| Formula | Symmetry | System | Theory | Remark | Result |
|---|---|---|---|---|---|
| Mg5ZnO6 | P4/mmm | Au substituting for Zn, 1 in 4 | DSH | doubtful: the result may owe much to the strain of another method's geometry | computed largest energy gap near the Fermi level 1.865 eV |
| orthorhombic MgNi2O4 | Cmcm, #63 | F_{i} (q = 0), cell size N_atoms = 42 | PBEsol+DMFT | - | largest long-lived d-shell local moment in the paramagnetic state 1.481 Bohr magnetons; maximum short-time (τ = 0) d-shell moment 1.691 Bohr magnetons |
| orthorhombic ScFe2GeC | Cmcm, #63 | - | r2SCAN | - | volumetric mass density 6.286 g cm⁻³; average nearest-neighbour interatomic distance 2.013 Å; cell parameter a 3.415 Å; b-axis length 10.69 Å; c 6.987 Å; Ge–neighbour distance averaged over the 6 closest atoms 2.360 Å |
| monoclinic Sc3AlO6 | C2/m, #12 | V_{Sc} (q = 0) (6-fold site), cell size N_atoms = 40 | HSE06 | - | computed largest energy gap near the Fermi level 3.267 eV; computed electronic gap between occupied and empty levels 0.000 eV; total spin magnetic moment of the cell 3 Bohr magnetons; largest single-site spin moment (m_max) 0.682 Bohr magnetons |